Calculations on the band of the torsion of OH bonded to Si (one mode per cell) at the reacting site before the step O-HfBr3* + H2S → O-HfBr2(SH)* + HBr (earlier: HfBr4 binds at O-H and loses Br as HBr) on α-cristobalite SiO$_2$(101) with a single-silanol density of 4.9 nm⁻² (cell area 1.6 nm²) with rev-vdW-DF2 (remark: such values missed their lab check in r2SCAN+rVV10) yield a harmonic wavenumber of 475 cm-1.